{"compound": "CaRh2Si2", "space_group": "I4/mmm", "system": "r2SCAN structure", "method": "LAK + Boltzmann transport with a constant mean free path", "remark": "the same calculation in r2SCAN missed its lab check; the mean Hall coefficient's sign depends on the scattering that is assumed", "295 K ordinary Hall coeff. (low field, B along a, − for electrons, + for holes) [×10⁻¹⁰ m³/C]": 2.02, "ordinary Hall resistivity per unit field ρH/B at 295 K for weak B along c (negative for electron-like conduction) [×10⁻¹⁰ m³/C]": -2.50, "direction-averaged initial slope dρ_H/dB of the ordinary Hall resistivity at 295 K (negative if electron-like) [×10⁻¹⁰ m³/C]": 0.515}